Within r2SCAN meta-GGA, As on O's site in monoclinic HfO2 in P21/c (on the O site with 3 Hf neighbours at a mean 2.08 Å, net spin 0 μB at charge +5 and 1 μB at charge +4, in a metastable form at charge +4) (remark: it has rearranged away from the named sites; one charge is never the lowest (negative U); such values missed their lab check) is found to have a photoluminescence linewidth at 0 K for recombination of a conduction-band electron with the defect in charge state +5 of 0.40 eV.

Substitutional Se in silicon-I (N↑ − N↓ equivalent to 1 μB at q = +1 and 0 μB at q = 0) was studied in DD-r2SCAN (remark: such values missed their lab check), where its photoluminescence linewidth at 0 K for recombination of a conduction-band electron with the defect in charge state +1 equals 0.06 eV and its photoluminescence linewidth at 0 K for recombination of a valence-band hole with the defect in charge state 0 equals 0.06 eV.